At the detailed balance with unit sticking on RPBE//rev-vdW-DF2 level, the SiCl3F–MoSi2(110) adsorption system (tetragonal substrate, molybdenum/silicon surface termination) (remark: the same calculation in rev-vdW-DF2 missed its lab check on binding energies) shows a log10 of the desorption rate constant in s⁻¹ at 200 °C of 13.0, a log10 of the desorption rate constant in s⁻¹ at 300 °C of 13.5 and a log10 of the desorption rate constant in s⁻¹ at 400 °C of 13.9.